With DFT (r2SCAN), we obtain for PtPdRhMo [P4mm] a DOS(EF) (with SOC) of 0.76 per eV per atom. With hybrid DFT (HSE06), we obtain for half-Heusler PbAuLu a calculated bandgap energy of 0.00 eV. With r2SCAN+rVV10, we obtain for LaY2Sb [Cmcm] a (ρλ)_max (worst transport axis) of 76.3 ×10⁻¹⁶ Ω m² and a current spin polarisation P of 78 %. With DFT (r2SCAN), we obtain for hexagonal erbium(III) hydride a C_abs/V of a small sphere in water (400–700 nm) of 3.4 μm²/μm³ and a C_abs/V of a small sphere in water (700–1350 nm) of 0.01 μm²/μm³. Calculations on Pr6Fe13Bi [I4/mcm] with DFT (r2SCAN) yield a Pr 5d orbital occupancy per atom of 2.4, a barycentre of the filled part of the Pr 5d band referenced to the Fermi energy of -1.54 eV, a Fe 3d orbital occupancy per atom of 6.7, a barycentre of the filled part of the Fe 3d band referenced to the Fermi energy of -2.54 eV, a Bi 6s orbital occupancy per atom of 1.6 and a barycentre of the filled part of the Bi 6s band referenced to the Fermi energy of -11.13 eV. With DFT (r2SCAN), we obtain for BiTeO4 [C2] an average electron effective mass of 0.88 mₑ. With DFT (r2SCAN), we obtain for PtY₈As₃Se₄ [R3̄m] a mean Bader charge on yttrium atoms of 1.78 e, a mean Bader charge on platinum atoms of -2.33 e, a mean Bader charge on arsenic atoms of -1.95 e and a mean Bader charge on selenium atoms of -1.53 e. Calculations on C5H5NICl [P-1] with r2SCAN+rVV10 yield a m*h (10° off [111]) of 3.3 mₑ, a hole effective mass at 29 degrees from the direction perpendicular to the bc plane of 14 mₑ and a m*h (14° off [111̄]) of 23 mₑ. Calculations on (NH₄)₂C₂O₄·H₂O [P2₁2₁2] with r2SCAN+rVV10 shifted to the HSE06 gap yield a direct absorption edge (α = 1 μm⁻¹) of 5.70 eV, a calculated E_onset − Eg of 0.62 eV, a direct absorption edge (α = 10 μm⁻¹) of 6.57 eV, an absorption coefficient at 589 nm from direct transitions of 0.00 per μm and an ideal PCE at 0.5 μm absorber thickness (direct transitions only) of 0.0 %. With DFT (r2SCAN), we obtain for ZrYSi [P4/nmm] an Y-4d N(EF) per eV per Y atom of 0.74, a Zr-4d N(EF) per eV per Zr atom of 1.00 and a Si-3p N(EF) per eV per Si atom of 0.21. Calculations on MoFrCl₆ [C2/c] with r2SCAN+U+rVV10 yield a m(Mo) of 0.77 μB. With DFT (r2SCAN), we obtain for PtPdLa₂O₆ [C2/m] a pressure coefficient of the band gap dE_g/dP of 8.1 meV/GPa, a calculated bandgap volume deformation potential αV of -1.21 eV, a calculated derivative of the smallest direct gap with respect to ln V of -1.21 eV and an inverse volume compressibility of 149 GPa.